Computed values

Within r2SCAN+rVV10, Sb4Te3 (#166) is found to have a mean force-constant self-term for Sb of 78 N/m and a mean force-constant self-term for Te of 65 N/m.